When ScAl3N4 (Amm2) (at 8 GPa) is calculated with LAK, the calculated smallest direct gap is 4.078 eV. We ran PBEsol on AgAuCuTaTe4 (P222, orthorhombic) and found that its calculated smallest direct gap is 1.445 eV. We ran GW (G0W0@PBE) on B3 BeS and found that its calculated smallest direct gap is 7.252 eV. When InAl2PAs2 (I-4m2, tetragonal) (at a pressure of 2 GPa) is calculated with MGGAC, the calculated smallest direct gap is 2.316 eV. When SrCaNCl (P63mc, hexagonal) is calculated with DD-PBE0, the calculated smallest direct gap is 3.932 eV. When SrSb2SnO6 (R3, rhombohedral) is calculated with GW (G0W0@r2SCAN), the calculated smallest direct gap is 4.659 eV. When ordered In0.25Al0.75Sb0.25As0.75 (Pm, monoclinic) is calculated with HSE06, the calculated smallest direct gap is 1.367 eV. We ran Hartree-Fock on Hf2ZrS3Se3 (P3m1, trigonal) (at a pressure of 1 GPa) and found that its calculated smallest direct gap is 7.815 eV. We ran r2SCAN on Rb3YBr6 (R-3, rhombohedral) and found that its calculated smallest direct gap is 5.066 eV. We ran sX-LDA on CsK4H5 (C2/m) (-1.5% biaxial strain in the (001) plane) and found that its calculated smallest direct gap is 3.273 eV. When ordered CsK1.5Na0.5H2F (C2, monoclinic) is calculated with LDA, the calculated smallest direct gap is 2.883 eV. When PtTi2S3Se3 (P3m1, trigonal) (in the PtZr2S3Se3 lattice) is calculated with r2SCAN, the calculated smallest direct gap is 0.251 eV. When PbGeO4 (P-421m, tetragonal) (in the SnGeO4 lattice) is calculated with r2SCAN, the calculated smallest direct gap is 0.883 eV. When zinc blende GeC is calculated with HSE06, the calculated smallest direct gap is 4.528 eV. We ran HSE06 on CaBe5P4 (P-3m1) and found that its calculated smallest direct gap is 2.159 eV and its hole mass (harmonic mean over directions) is 0.429 m_e. When Sc2InN3 (I4/mmm) is calculated with revPBE0, the calculated smallest direct gap is 2.401 eV. We ran r2SCAN+D3(BJ)-ATM on ordered Mg0.25Cd0.25Hg0.5Te (Pm, monoclinic) and found that its calculated smallest direct gap is 0.745 eV. We ran PBEsol on Ag2CdSiTe4 (I-42m) (on the lattice of Ag2ZnSiTe4) and found that its calculated smallest direct gap is 0.378 eV. When SbF3 (Ama2, orthorhombic) is calculated with HSE06+D3, the calculated smallest direct gap is 6.098 eV. When GeBiTe2Se (C2, monoclinic) is calculated with DD-r2SCANH, the calculated smallest direct gap is 0.831 eV. We ran GW (G0W0@r2SCAN) on MgCd5S2Te4 (P3m1) (at 6 GPa) and found that its calculated smallest direct gap is 1.260 eV. When ordered Cd0.2Zn0.8Se0.8Te0.2 (R3m, rhombohedral) is calculated with r2SCANh+SOC, the calculated smallest direct gap is 0.472 eV. When LiLaS2 (R-3m, rhombohedral) is calculated with HSE06, the calculated smallest direct gap is 3.667 eV. We ran revM11 on wurtzite BeO ([1-100] axis strained by +3.6%, remaining dimensions unchanged) and found that its calculated smallest direct gap is 15.23 eV. In the lab, unstrained BeO (P63mc) shows a band gap of 10.5 eV.